compound; space group; theory; remark; energy of formation [eV/atom]
ordered HfTa₀.₅Nb₀.₅C₂; Cmmm, orthorhombic; PET-OMat-S (machine-learned potential); -; -0.82
CaAlSi; Cmcm, orthorhombic; PBEsol; -; -0.38
Ag₂CdGeS₃Se; Cm, monoclinic; r2SCAN; -; -0.43
Cd4SnS4Te; R3m; optB86b-vdW; doubtful: it includes the strain energy of another functional's geometry; -0.54
Sc4Zn3Si; R-3m; HSE06; doubtful: it includes the strain energy of another functional's geometry; -0.48
Ca2SrTi2O7; I4/mmm; r2SCAN; doubtful: two programs disagree under PBEsol; -3.40
Cd3BeS3Te; P3m1; SCAN+rVV10; doubtful: it includes the strain energy of another functional's geometry; -0.64
Cs₂LiGaF₆; Fm3̄m, cubic; MS2; doubtful: it includes the strain energy of another functional's geometry; -2.71
Sr₂Au₃Pb; R3̄m, rhombohedral; r2SCAN; -; -0.57
Pb2NH; P-3m1; HSE06; -; 0.70
AgAu₃Al₄; I4mm, tetragonal; PBEsol; -; -0.33
Mo₃Rh₂Pt; P3m1, trigonal; PBEsol; -; -0.03
Pb2Sn2HgS5; Cm; LDA; doubtful: it includes the strain energy of another functional's geometry; -0.47
Ga₂Al₃PN₄; R3m, rhombohedral; PBEsol; -; -0.78
Zr₂SnS₂Se₄; P3m1, trigonal; HSE06+D3(BJ); -; -1.26
SrMg2H6; P-31m; r2SCAN; -; -0.39